First-principles data

[r2SCAN] HfPdSn in P63mc: 5d-projected local density of states at the Fermi level per eV per hafnium atom = 0.34, 4d-projected local density of states at the Fermi level per eV per palladium atom = 0.11, 5s-projected local density of states at the Fermi level per eV per tin atom = 0.003, 5p-projected local density of states at the Fermi level per eV per tin atom = 0.091